Calculated properties

r2SCAN+D3(BJ)-ATM run on H16As3PF4 (Cm, #8) (remark: doubtful: it includes the strain energy of another functional's geometry) finished: energy of mixing from H4PF and H4AsF in the P63mc structure = 0.129 meV/atom